{"compound": "Ca4P2O", "space_group": "I4/mmm", "method": "r2SCAN", "electron effective mass m_n* (density of states) [m₀]": 0.40, "conduction band effective density of states N_c at 300 K [cm⁻³]": 6.3e+18, "energy separation to the next conduction band [eV]": 0.71, "effective hole mass [m₀]": 0.86, "valence-band density-of-states effective mass [m₀]": 1.2, "VB effective density of states at 300 K [cm⁻³]": 3.1e+19}
{"compound": "RhH2Cl6", "space_group": "C2/c", "method": "r²SCAN+rVV10", "electron effective mass m_n* (density of states) [m₀]": 9.9, "conduction band effective density of states N_c at 300 K [cm⁻³]": 7.8e+20, "energy separation to the next conduction band of the same spin [eV]": 1.52, "effective hole mass [m₀]": 6.1, "valence-band density-of-states effective mass [m₀]": 5.9, "VB effective density of states at 300 K [cm⁻³]": 3.6e+20}
{"compound": "monoclinic Sm2SiO4Te", "method": "r2SCAN", "electron effective mass m_n* (density of states) [m₀]": 2.5, "conduction band effective density of states N_c at 300 K [cm⁻³]": 1e+20, "energy separation to the next conduction band [eV]": 0.44, "effective hole mass [m₀]": 0.75, "valence-band density-of-states effective mass [m₀]": 1.7, "VB effective density of states at 300 K [cm⁻³]": 5.6e+19}
{"compound": "KLiThSe3", "space_group": "Cmcm", "method": "r²SCAN+rVV10", "electron effective mass m_n* (density of states) [m₀]": 0.91, "conduction band effective density of states N_c at 300 K [cm⁻³]": 2.2e+19, "energy separation to the next conduction band [eV]": 0.13, "effective hole mass [m₀]": 2.0, "valence-band density-of-states effective mass [m₀]": 8.1, "VB effective density of states at 300 K [cm⁻³]": 5.8e+20}
{"compound": "CsNiPO4·6H2O", "space_group": "F-43m", "method": "r²SCAN+U", "electron effective mass m_n* (density of states) [m₀]": 6.0, "conduction band effective density of states N_c at 300 K [cm⁻³]": 3.7e+20, "energy separation to the next conduction band of the same spin [eV]": 0.06, "spin splitting between the conduction band edges [eV]": 0.17, "effective hole mass [m₀]": 16, "valence-band density-of-states effective mass [m₀]": 14}
{"compound": "AgBS2", "space_group": "C2/c", "method": "r²SCAN+rVV10", "electron effective mass m_n* (density of states) [m₀]": 1.1, "conduction band effective density of states N_c at 300 K [cm⁻³]": 2.7e+19, "energy separation to the next conduction band [eV]": 0.73, "effective hole mass [m₀]": 0.70, "valence-band density-of-states effective mass [m₀]": 1.3, "VB effective density of states at 300 K [cm⁻³]": 3.6e+19}
{"compound": "SrNpVO6", "space_group": "P312", "method": "r2SCAN", "electron effective mass m_n* (density of states) [m₀]": 3.6, "conduction band effective density of states N_c at 300 K [cm⁻³]": 1.7e+20, "energy separation to the next conduction band of the same spin [eV]": 0.10, "spin splitting between the conduction band edges [eV]": 0.60, "effective hole mass [m₀]": 2.7, "valence-band density-of-states effective mass [m₀]": 1.6}
{"compound": "Na2LiVCl6", "space_group": "R3", "method": "r²SCAN+U", "electron effective mass m_n* (density of states) [m₀]": 3.7, "conduction band effective density of states N_c at 300 K [cm⁻³]": 1.8e+20, "energy separation to the next conduction band of the same spin [eV]": 1.49, "spin splitting between the conduction band edges [eV]": 1.24, "effective hole mass [m₀]": 6.8, "valence-band density-of-states effective mass [m₀]": 8.9}